compound & system & theory & remark & ZPE-uncorrected reaction energy (electronic energies only) [eV] & Gibbs free energy of reaction at 200 °C and 1 bar partial pressure of each gas [eV] & Gibbs free energy of reaction at 300 °C and 1 bar partial pressure of each gas [eV] & Gibbs free energy of reaction at 400 °C and 1 bar partial pressure of each gas [eV] \\
\hline
the reaction Mo(CH2CHCHCH2)3(g) + 6 HCHO(g) → Mo(s) + 6 C2H2(g) + 6 CO(g) + 9 H2(g) & - & optB88-vdW//rev-vdW-DF2 & this method missed its lab check, putting depositions too far uphill & 15.01 & 3.32 & 1.32 & -0.70 \\
the reaction Ir(CH2CHCH2)3(g) → Ir(s) + 3/2 CH3CHCH2(g) + 3/2 CH2CCH2(g) & - & rev-vdW-DF2 & this method missed its lab check, putting depositions too far uphill & 0.55 & -1.40 & -1.78 & -2.14 \\
reaction 1/3 [CuCl]3(g) + 1/3 NH3(g) → Cu(s) + 1/6 N2(g) + HCl(g) & - & rev-vdW-DF2 & this method missed its lab check, putting depositions too far uphill & 0.05 & -0.30 & -0.35 & -0.41 \\
reaction PtCl2(CO)2(g) + Si2H6(g) → PtSi(s) + SiCl2(g) + 2 CO(g) + 3 H2(g) & - & r²SCAN+rVV10//rev-vdW-DF2 & this method missed its lab check, putting depositions too far uphill & -0.41 & -3.01 & -3.50 & -3.99 \\
the reaction Rh(cod)Cp(g) + 13/2 N2H4(g) → Rh(s) + 13 HCN(g) + 15 H2(g) & cod: 1,5-cyclooctadiene & r²SCAN+rVV10//rev-vdW-DF2 & this method missed its lab check, putting depositions too far uphill & 17.68 & -0.45 & -3.37 & -6.33 \\
reaction 3 Rh(CH2CHCH2)(CO)2(g) + 4/3 Si3H8(g) → Rh3Si4(s) + 3 CH3CHCH2(g) + 6 CO(g) + 23/6 H2(g) & - & RPBE//rev-vdW-DF2 & this method missed its lab check, putting depositions too far uphill & -2.83 & -7.93 & -8.94 & -9.93 \\
reaction 2 Ni(tmeda)Cl2(g) + SiH4(g) → Ni2Si(s) + 2 tmeda(g) + 4 HCl(g) & tmeda: tetramethylethylenediamine & RPBE//rev-vdW-DF2 & this method missed its lab check, putting depositions too far uphill & -0.91 & -3.44 & -3.91 & -4.38 \\
the reaction 9/4 RhSi(s) + SiH3Cl(g) → 3/4 Rh3Si4(s) + 1/4 SiCl4(g) + 3/2 H2(g) & - & RPBE//rev-vdW-DF2 & not checked against measurements & -0.05 & -0.38 & -0.44 & -0.50 \\
the reaction Co(EtCp)2(g) + Al(C2H5)3(g) → CoAl(s) + 2 cyclo[C(CHCH3)CHCHCHCH](g) + 2 C2H4(g) + C2H6(g) + 3/2 H2(g) & - & r²SCAN+rVV10//rev-vdW-DF2 & this method missed its lab check, putting depositions too far uphill & 2.46 & -0.91 & -1.52 & -2.11 \\
the reaction Rh(acac)3(g) + AlCl3(g) + 12 H2(g) → RhAl(s) + 15/2 C2H4(g) + 3 HCl(g) + 6 H2O(g) & acac: acetylacetonate & rev-vdW-DF2 & this method missed its lab check, putting depositions too far uphill & 1.81 & -0.32 & -1.02 & -1.67 \\
reaction TiF4(g) + 5/2 [AlI3]2(g) + 13/2 H2(g) → Al3Ti(s) + 2 AlF2I(g) + 13 HI(g) & - & rev-vdW-DF2 & this method missed its lab check, putting depositions too far uphill & 13.43 & 9.28 & 8.52 & 7.78 \\
the reaction Mo(PF3)6(g) + 2 SiCl4(g) + 4 H2(g) → MoSi2(s) + 6 PF3(g) + 8 HCl(g) & - & r²SCAN+rVV10//rev-vdW-DF2 & this method missed its lab check, putting depositions too far uphill & 9.17 & 3.24 & 2.09 & 0.96 \\